Computed values

r2SCAN predicts that tetragonal Ca-Mg-In compound CaMgIn$_{4}$ in P4/mmm has a magnetic moment of 0.00 Bohr magnetons per atom.